Simulation summary

GdTe3 in Cmcm by r2SCAN+rVV10 (remark: without scattering by electrons or spins; metallic, and in good metals electrons carry most of the heat; the lattice part leaves out scattering by electrons, so may be too high) → electronic thermal conductivity by Wiedemann Franz at 300 K (PBEsol) 56.00 W/(m K), lattice thermal conductivity along a at 300 K by the Boltzmann equation in r2SCAN 4.99 W/(m K), lattice thermal conductivity along b at 300 K by the Boltzmann equation in r2SCAN 0.60 W/(m K), lattice thermal conductivity along c at 300 K by the Boltzmann equation in r2SCAN 5.10 W/(m K), mean lattice thermal conductivity with one isotope of each element at 300 K by the Boltzmann equation in r2SCAN 3.68 W/(m K), lattice thermal conductivity in its best direction at 300 K by the Boltzmann equation in r2SCAN 5.10 W/(m K)
HfP2Sr in R-3m by Boltzmann equation in r2SCAN (remark: without scattering by electrons; metallic, and in good metals electrons carry most of the heat; the lattice part leaves out scattering by electrons, so may be too high) → electronic thermal conductivity by Wiedemann Franz at 300 K (PBEsol) 23.00 W/(m K), ratio of the best direction's lattice thermal conductivity to the worst's at 300 K by the Boltzmann equation in r2SCAN 1.41, lattice thermal conductivity in its worst direction at 300 K by the Boltzmann equation in r2SCAN 6.01 W/(m K), mean lattice thermal conductivity at 300 K by the Boltzmann equation in r2SCAN 7.64 W/(m K), mean lattice thermal conductivity in r2SCAN at 300 K in grains of 20 nm 3.18 W/(m K)
ZrTe4 in P4/mcc by DFT-r2SCAN (remark: without scattering by electrons; metallic, and in good metals electrons carry most of the heat; the lattice part leaves out scattering by electrons, so may be too high) → electronic thermal conductivity by Wiedemann Franz at 300 K 8.10 W/(m K), lattice thermal conductivity along a at 300 K by the Boltzmann equation in r2SCAN 3.29 W/(m K), lattice thermal conductivity along b at 300 K by the Boltzmann equation in r2SCAN 3.29 W/(m K), lattice thermal conductivity along c at 300 K by the Boltzmann equation in r2SCAN 5.32 W/(m K), mean lattice thermal conductivity with one isotope of each element at 300 K by the Boltzmann equation in r2SCAN 4.03 W/(m K), lattice thermal conductivity in its best direction at 300 K by the Boltzmann equation in r2SCAN 5.32 W/(m K)
AsCuGeTe in R3m by Boltzmann equation in r2SCAN+rVV10 (remark: without scattering by electrons; metallic, and in good metals electrons carry most of the heat; the lattice part leaves out scattering by electrons, so may be too high) → electronic thermal conductivity by Wiedemann Franz at 300 K (r2SCAN) 15.00 W/(m K), ratio of the lattice thermal conductivity in r2SCAN with dispersion forces at 300 K in the best direction to that in the worst 1.05, lattice thermal conductivity in r2SCAN with dispersion forces at 300 K in the worst direction 12.71 W/(m K), mean lattice thermal conductivity at 300 K by the Boltzmann equation in r2SCAN 13.11 W/(m K)